Task: estimate the hybrid DFT (HSE06) result for the (010) face of TlNi₃O₆ in C2/m (t_film = 12.7 Å).
Answer: highest spin magnetic moment among all atomic sites 0.871 Bohr magnetons

Q: What does DFT (PBEsol) give for a neutral Co vacancy (next to 11 Co and 1 Ni) in Co₄PtNi in Pmm2 (periodic cell with 36 atoms)?
A: The DOS within ~0.4 eV of EF is 1.137 states/eV per atom, the electron spin polarization in an energy window around EF is -56.06 %, the total spin magnetic moment of the cell is 44.94 Bohr magnetons and the highest spin magnetic moment among all atomic sites is 1.825 Bohr magnetons.

Q: What does HISS give for the (100) surface of V5Ru2Fe in I4/mmm (10.3 Å film)?
A: The vacuum work function is 4.86 eV.

Task: estimate the DFT-LDA result for the (112̄0) face of PdAuBi₆ in R3̄ (t_film = 10.5 Å) (remark: doubtful: it includes the strain energy of another functional's geometry).
Answer: E_surf 0.72 J/m^2

Q: What does hybrid DFT (HSE06) give for the (110) face of Y₂CuGa in Fm3̄m (t_film = 12.3 Å)?
A: The calculated E_gap is 0.00 eV.

Task: estimate the r2SCAN+SOC result for a neutral Sb-on-Zr antisite (11-fold site) in Zr6SiSb2 in P31m (27-atom cell) (remark: doubtful: the average over energy may be far from the value at the Fermi level itself, and can even change the other way).
Answer: DOS within ~0.4 eV of EF 0.513 states/eV per atom

Q: What does hybrid DFT (HSE06) give for HfPd₂In in P4/mmm (remark: doubtful: it includes the strain energy of another functional's geometry)?
A: The formation energy is -0.81 eV atom⁻¹.

Q: What does hybrid DFT (HSE06) give for the (010) face of CdSnAsSb in Cc (t_film = 13.4 Å)?
A: The E_vac − E_VBM is 5.09 eV.

Q: What does WC give for the (101̄0) face of CoPd in P3̄m1 (t_film = 6.8 Å)?
A: The DOS within ~0.2 eV of EF is 1.388 states/eV per atom, the electron spin polarization in an energy window around EF is -51.93 % and the highest spin magnetic moment among all atomic sites is 1.933 Bohr magnetons.

Task: estimate the DFT (r2SCAN) result for Pt₇SbS₈ in P1 (middle one of the dopant pairs).
Answer: pair interaction energy (negative = attractive) 0.638 eV

Q: What does DFT (r2SCAN) give for BaCo3NiO8 in R-3m?
A: The length of lattice vector a is 5.599 Å and the cell parameter along the c axis is 18.62 Å.

Task: estimate the hybrid DFT (HSE06) result for the (11-20) surface of Ba2AuP in R3m (9.1 Å film).
Answer: mean nearest-neighbour distance 2.979 Å, slab thickness d between the centres of the outermost atoms 6.701 Å and minimum nearest-neighbour distance 2.851 Å

Q: What does hybrid DFT (HSE06) give for Li₂Ga₂Se₃S in C2?
A: The volumetric mass density is 3.895 g/cm3, the mean nearest-neighbour distance is 2.376 Å, the length of lattice vector a is 12.12 Å, the cell parameter along the b axis is 5.824 Å, the cell parameter along the c axis is 5.760 Å and the β (conventional cell) is 117.7 deg.

Q: What does MACE-MPA-0 (machine-learned potential) give for Ga at the Sn position in SnSi₅C₆ in Pmm2 (sublattice concentration 1/6)?
A: The substitution energy E_sub is -1.21 eV.

Q: What does B3PW91 give for K₂PbSn₂Se₄ in C2/m?
A: The calculated E_gap is 1.54 eV.

Task: estimate the hybrid DFT (HSE06) result for the (112̄0) face of InGa₄Bi in P6/mmm (t_film = 11.8 Å).
Answer: calculated E_gap 0.00 eV